Computed values

According to r²SCAN+SOC, monoclinic CsAlTe$_2$ [C2/c, #15] (remark: doubtful: it includes the strain energy of another functional's geometry) has a formation energy of -1.02 eV per atom.
According to PBEsol+D3(BJ), orthorhombic Sr$_8$Bi$_3$SbO$_2$ [Amm2, #38] (remark: doubtful: it includes the strain energy of another functional's geometry) has a formation energy of -1.71 eV per atom.
At the r²SCAN level, cubic TaRhCu$_4$ [F$\bar{4}$3m, #216] shows a formation energy of -0.15 eV per atom.
At the r²SCAN level, tetragonal SrAgTeF [P4/nmm, #129] shows a formation energy of -2.16 eV per atom.
According to PET-OMat-S (machine-learned potential), tetragonal CaPb$_4$Te$_5$ [I4/m, #87] has a formation energy of -0.66 eV per atom.
According to PET-MAD-S 1.6+D3(BJ) (machine-learned potential), tetragonal MgHgZn$_2$Te$_4$ [I$\bar{4}$, #82] has a formation energy of -0.59 eV per atom.
According to LDA, tetragonal FeGaAl [I4mm, #107] (remark: doubtful: it includes the strain energy of another functional's geometry) has a formation energy of -0.34 eV per atom.
According to WC, monoclinic MgZn$_3$Se$_2$Te$_2$ [Cm, #8] (remark: doubtful: it includes the strain energy of another functional's geometry) has a formation energy of -0.60 eV per atom.